With PBEsol, we obtain for Si3GeSn2 (space group Imm2) an average volume per atom of 24.9 Å³/atom. With PBEsol, we obtain for the (110) surface plane of TaNb3 (space group Fm-3m) (9.3 Å thick film) a N(E) within ~0.2 eV of E_F of 1.275 states/eV per atom.